Calculated properties

## BaSr₂ZnSi₂O₈ (P-3m1), -0.75% biaxial strain parallel to (11-20)
HSE06+BSE results
index of refraction at 589 nm (excitons included): 1.907

## Ta₄Mo (R-3m), uniaxial [11-20] strain of +0.75%
DFT (r2SCAN) results
lowest zone-centre optic mode frequency (negative when imaginary): 122.8 1/cm

## ordered BeSe₀.₅Te₀.₅ (I-42d)
hybrid DFT (HSE06) results
calculated band-gap energy: 2.9 eV

## InAl2GaBAs5 (Cm)
PET-MAD-S 1.6 (machine-learned potential) results
average volume per atom: 22 Å³/atom

## Mg₂YIr₂ (I4/mmm)
MACE-MPA-0 (machine-learned potential) results
Hill-averaged shear modulus GH: 19.00 GPa
Young's modulus E in the Hill approximation: 53.50 GPa
C11: 120.9 GPa
C12: 73.02 GPa
C13: 84.13 GPa
C33: 163.2 GPa

## CsAg₂TlCl₄ (P2/m)
DFT (PBEsol) results
enthalpy of formation: -0.9 eV per atom

## In₃AlPSb₃ (R3m), at the lattice parameters of Ga₃AlPSb₃
rev-vdW-DF2 results
calculated band-gap energy: 0.0 eV

## TiFeNiAl (F-43m), +1.5% biaxial strain parallel to (001)
mBEEF results
average volume per atom: 13 Å³/atom